Simulation summary

MnIr2Sn4 (R-3m), on the lattice of MnIr2Al4; PBEsol+DMFT; long-time d-shell moment in the paramagnet (maximum over sites) 0.216 Bohr magnetons; largest equal-time local magnetic moment of any d shell 1.819 Bohr magnetons; effective mass enhancement 1.204
rhombohedral Li2SiSO6 (R3); RPA@r2SCAN; formation enthalpy -1.99 eV atom⁻¹
orthorhombic In2NaI3 (Immm); LAK; CBM effective mass 0.45 mₑ
SnGe3 (I-42d); DFT (PBEsol); formation enthalpy 0.02 eV atom⁻¹
rhombohedral GaAgS2 (R3m), keeping the AgAlS2 lattice; r2SCAN meta-GGA; directionally averaged hole effective mass (harmonic mean) 0.592 mₑ; median of the optical transition energies 5.307 eV
C20H10N2 (P-1), at 3 GPa; TASK; directionally averaged hole effective mass (harmonic mean) 2.157 mₑ
trigonal Co3Ru6Mo (P3m1); r2SCAN+rVV10; magnetization M 0.56 μB per atom
orthorhombic CoLaSi2 (Cmcm); DFT (PBEsol); magnetization M 0.10 μB per atom
rhombohedral BiRbCl6 (R-3m), keeping the CsBiCl6 lattice; DFT (PBEsol); calculated minimum direct band gap 0.555 eV
monoclinic Ni3PdZr3P4 (Pm); PET-OMat-S (machine-learned potential); average volume per atom 15.4 Å³/atom
CoAg (R-3m); DFT (PBEsol) (remark: doubtful); E_MAE (easy axis > 0) -0.100 meV per atom
MgZr2ScRu2 (I4mm); PET-OMAD-S (machine-learned potential); average volume per atom 18.3 Å³/atom
PtAuO2 (P2/m), -3% uniaxial strain along [001], other dimensions held; SevenNet-0 (machine-learned potential); total energy per atom referenced to zero strain 5.849 meV per atom; uniaxial stress σ (positive in tension) -4.246 GPa
monoclinic ZnAuSr2 (P2_1/m), (001) biaxial strain, ε = -0.75%; DFT (PBEsol); average volume per atom 29.1 Å³/atom
tetragonal Au6TaMg (P4/mmm), (100) biaxial strain, ε = -1.2%; PET-MAD-S 1.6 (machine-learned potential); total energy per atom referenced to zero strain 1.367 meV per atom; ⟨σ∥⟩ (tension positive) -1.057 GPa
orthorhombic Ag3Pt5 (Amm2); DFT (PBEsol); average volume per atom 15.5 Å³/atom